DFT results

InGaZnO4 quenched into the amorphous state at 3 K ps⁻¹, H atom (neighbours Ga at 1.56 Å (which has 3 O), Zn at 2.23 Å (4 O); nearest O at 2.52 and 2.56 Å) at an O vacancy holding one H (charge +1; as H on metal; the missing O was bonded to 1 Ga and 2 Zn; nearest metals Ga at 1.5 Å, Zn at 2.0 Å, Zn at 2.6 Å, Ga at 2.9 Å and Ga at 2.9 Å) | LAK on r2SCAN geometries (remark: such values missed their lab check, which had only other elements; a learned potential made the glass; includes a lasting rearrangement of the glass) | quadrupole coupling C_Q of ²H 0.074 MHz | field-gradient asymmetry η 0.14